First-principles data

Ir3S8 (space group R-3) was studied in r2SCAN+rVV10, where its calculated minimum direct band gap equals 0.26 eV.

Hg<sub>2</sub>Ge<sub>2</sub>AsP<sub>3</sub> (space group #5) was studied in Boltzmann equation in r2SCAN (remark: without scattering by electrons), where its κ<sub>ph</sub> anisotropy ratio (max/min, 300 K, r2SCAN-BTE) equals 1.11, its smallest eigenvalue of the κ<sub>L</sub> tensor at 300 K (r2SCAN-BTE) equals 1.88 W m-1 K-1 and its Tr(κ<sub>L</sub>)/3 at 300 K from DFT (r2SCAN) and the Boltzmann transport equation equals 2.00 W m-1 K-1.

MgCuAgSiTe<sub>4</sub> (space group #82) was studied in HSE06+D3, where its calculated VBM–CBM gap equals 1.64 eV.

ordered MoAs<sub>1.5</sub>P<sub>0.5</sub> (space group #8) (gap: HSE06, wavelength: 365, period: 100, width: 30, height: 200) was studied in r2SCAN, with independent particles, where its n<sub>film</sub>(365 nm) equals 4.41 and its Im(ñ) of the film at 365 nm equals 2.53.